First-principles data

crystal  system  theory  remark  transition level above valence band of 4H-SiC (+2/+1) [eV]  transition level above valence band of 4H-SiC (+1/0) [eV]
interstitial C near the SiO₂/4H-SiC interfaces on both polar faces  d = 0.5 Å on the 4H-SiC side of interface 1 with SiO₂, Si face (0001), bonding 2C+1Si (q = +2), 1C+3Si (q = -2)  TASK  one site in one model; the same calculation in HSE06 missed its lab check  0.59  0.75